{"formula": "gas-phase reaction HfCl(NH2)3 → Hf(NH2)3 + Cl", "xc": "a collision-limit estimate on PBE0-D3(BJ)", "remark": "not checked against measurements", "upper-bound log10 k(p→∞) at 200 °C, with k in s⁻¹": -40.8, "upper-bound log10 k(p→∞) at 300 °C, with k in s⁻¹": -30.8, "upper-bound log10 k(p→∞) at 400 °C, with k in s⁻¹": -23.8}